* Y3NbPt12 [P4/mmm]: r2SCAN states at the Fermi level 0.43 per eV per atom
* CeLiSi2 [Pnma]: r2SCAN states at the Fermi level 0.41 per eV per atom
* CaIr4Sn6 [I-42m]: r2SCAN states at the Fermi level 0.19 per eV per atom
* NbFeRbTe3 [P21/m]: r²SCAN+rVV10 states at the Fermi level 0.056 per eV per atom
* Sc3Zr [Imm2]: r2SCAN states at the Fermi level 1.09 per eV per atom
* V2S3 [P-1]: r2SCAN states at the Fermi level 0.26 per eV per atom
* Pt3RhSi4 [Pm]: r2SCAN states at the Fermi level 0.22 per eV per atom
* Ho3Ru4Si12 [Cmce]: r2SCAN states at the Fermi level 0.20 per eV per atom
* Zn4Pt3Pd2 [P-3m1]: r2SCAN states at the Fermi level 0.24 per eV per atom
* ZnCo6Sc12 [Im-3]: r2SCAN states at the Fermi level 0.91 per eV per atom
* FeSbAs [P21/c]: r2SCAN states at the Fermi level 0.16 per eV per atom
* Hf2Pt9Ag [P4/mmm]: r2SCAN states at the Fermi level 0.69 per eV per atom